First-principles data

Formula  Space group  Functional  Volume [Å³ per atom]
LaNiRuSn2  P4/nmm  PET-OMat-S (machine-learned potential)  21.3
RbKAuBr4  Pmmm, No. 47  r2SCAN  36.0